With PBEsol0, we obtain for InGaMgO4 (R3m) (+1.6% biaxial strain in the (0001) plane) a calculated minimum direct energy gap of 4.333 eV.

With PBEsol0, we obtain for LaO2Rb (No. 166) a calculated minimum direct energy gap of 5.483 eV.

Calculations on BaBi2Nb2O9 (I4/mmm) with rev-vdW-DF2 yield a calculated minimum direct energy gap of 1.882 eV.

With WC, we obtain for ZrSiS4 (I41/amd) (at 4 GPa) a calculated minimum direct energy gap of 1.653 eV.

With rSCAN, we obtain for ordered Al0.5In0.5B4P3Sb2 (No. 6) a calculated minimum direct energy gap of 0.468 eV.

With SCAN, we obtain for ordered In0.2Al0.8P0.2As0.8 (No. 160) a calculated minimum direct energy gap of 1.523 eV.

Calculations on Pb7S5Se2 (No. 166) (at 4 GPa) with GGA-PBEsol yield a calculated minimum direct energy gap of 0.162 eV.

With HSE, we obtain for In2Si2O7 (C2/m) (-3% biaxial strain in the (010) plane) a calculated minimum direct energy gap of 4.825 eV, an E(ε) − E(0) of 18.68 meV/atom and an average of the two in-plane principal stresses (tension taken as positive) of -8.105 GPa.

With BEEF-vdW, we obtain for PbZnSSe (P63mc) a calculated minimum direct energy gap of 1.118 eV.

Calculations on LiZn2GaS4 (I-42m) (-1.6% biaxial strain in the (100) plane) with B1WC yield a calculated minimum direct energy gap of 3.577 eV.

With WC, we obtain for t-zirconium oxide (+1.5% shear strain between [001] and [110]) a calculated minimum direct energy gap of 4.005 eV. When ZrO2 (tetragonal, P42/nmc) is measured, the smallest direct gap is 5.87 eV (film, nanostructure, 5 nm layers in Al2O3 nanolaminate, Al2O3 absorption subtracted, optical transmission and reflection).

Calculations on KLuO2 (No. 194) (at 10 GPa) with PBEsol0 yield a calculated minimum direct energy gap of 6.644 eV.

With HSE, we obtain for ClCsGeO6 (No. 149) (-1.6% uniaxial strain along [11-20]) a calculated minimum direct energy gap of 4.431 eV, an E(ε) − E(0) of 2.129 meV/atom and a uniaxial stress (tension positive) of -2.679 GPa.

Calculations on carbon diselenide (No. 136) (at 3 GPa) with GLLB-SC yield a calculated minimum direct energy gap of 2.495 eV.

Calculations on ordered Cd0.375Zn0.625S0.75Se0.25 (No. 156) with M08-HX yield a calculated minimum direct energy gap of 4.166 eV.

With DFT-LDA, we obtain for C6H10Se6 (C2) (at 6 GPa) a calculated minimum direct energy gap of 1.044 eV.

Calculations on rhombohedral sulphur (at 1 GPa) with HSE06+D3 yield a calculated minimum direct energy gap of 3.305 eV.

Calculations on ordered SrMgSi0.5Ge0.5 (No. 26) with B3LYP yield a calculated minimum direct energy gap of 0.928 eV and an optical transition energy (median) of 3.192 eV.

With r2SCAN-L, we obtain for ferroelectric LN (+4.5% shear strain between [0001] and [11-20]) a calculated minimum direct energy gap of 3.626 eV. Experiment gives unstrained LiNbO3 (R3c) a smallest direct gap of 3.9 eV (single crystal, 298 K, direct transition).

Calculations on Ag2HfSO6 (R3) with r2SCANh yield a calculated minimum direct energy gap of 2.139 eV and an optical transition energy (median) of 9.704 eV.

Calculations on an ultrathin sheet of Se2SnZn (+3.6% biaxial strain in its plane) with PBEsol+D3(BJ) yield a calculated minimum direct energy gap of 1.200 eV.

With DFT-LDA, we obtain for cadmium metastannate (No. 148) (at 10 GPa) a calculated minimum direct energy gap of 1.471 eV. Experiment gives CdSnO3 (ilmenite, R-3) at ambient pressure a band gap of 3.07 eV.

With HSE06+D3, we obtain for C8H7BrS2 (No. 2) a calculated minimum direct energy gap of 2.244 eV.

With r²SCAN, we obtain for K5PtAgO2 (P4/mmm) (remark: doubtful: the gap is so narrow that the bands may be crossed or inverted) a calculated minimum direct energy gap of 0.174 eV.

With HSE06+D3, we obtain for carbon disulphide (No. 62) (at 1.5 GPa) a calculated minimum direct energy gap of 3.866 eV.

Calculations on H2OSe (No. 29) (at 1.5 GPa) with HSE06+D3 yield a calculated minimum direct energy gap of 3.407 eV and a hole eff. mass (directional harmonic avg.) of 2.470 m0.

With GW (G0W0 from HSE06), we obtain for double perovskite GeLa2MgO6 a calculated minimum direct energy gap of 6.850 eV.

Calculations on C10H18Br2N4S2Sn (No. 2) (at 3 GPa) with rVV10 yield a calculated minimum direct energy gap of 3.259 eV.

With HSE, we obtain for CsBe4Sb3 (P4/mmm) (remark: doubtful) a calculated minimum direct energy gap of 0.224 eV.

With GGA-PBEsol, we obtain for chalcopyrite copper indium disulfide (No. 122) (at 4.5 GPa) a calculated minimum direct energy gap of 0.161 eV. Experimentally, CuInS2 (chalcopyrite, I-42d) at ambient pressure has a band gap of 1.53 eV (300 K).

With vdW-DF-cx, we obtain for AgAuS (No. 46) (remark: doubtful: the gap is so narrow that the bands may be crossed or inverted) a calculated minimum direct energy gap of 1.035 eV.

Calculations on Ag3KRb2Sb2 (No. 166) (-2% biaxial strain in the (10-10) plane) with HSE yield a calculated minimum direct energy gap of 1.799 eV.